Calculated properties

Crystal & Space group & Theory & Remark & Result \\
\hline
niobium diarsenide (NbAs$_{2}$) & Pa$\bar{3}$ & MACE-MPA-0 (machine-learned potential) & doubtful: the cell is unstable against strain in DFT & polycrystalline shear modulus in the Voigt-Reuss-Hill approximation 4.02 GPa; aggregate Young's modulus Y (VRH) 11.88 GPa; Poisson's ratio from the Hill-averaged bulk and shear moduli 0.478; polycrystalline longitudinal sound velocity 3.928 km/s; speed of sound (shear waves, polycrystal) 0.807 km/s; Debye temperature derived from elastic moduli 98.36 K \\
HfNb$_{5}$WN$_{7}$ & I4mm & MACE-MPA-0 (machine-learned potential) & - & bulk modulus B$_{0}$ 313 GPa \\